Computed values

formula  system  theory  remark  bulk-to-segregation-site energy difference for the solute, substitutional in bulk TiSi2 as reference (negative = exothermic segregation) [eV]
Mo on the Si site at the (011) twin boundary in C54 TiSi2  substitutional on the Si sublattice, 2.0 Å from the grain-boundary plane, coverage 1 atom per 1.13 nm², cell with a shortest and c longest  r²SCAN  not checked against measurements  -0.06